DFT results

HSE predicts that La3AuS6 (#2) (-1.2% biaxial strain parallel to (001)) has a calculated smallest direct gap of 1.839 eV, an energy relative to the unstrained cell of 2.442 meV/atom and a mean in-plane stress, positive in tension of -1.268 GPa.
TASK gives As2OSeS (#1) (-1.6% biaxial strain parallel to (010)) a calculated smallest direct gap of 1.556 eV.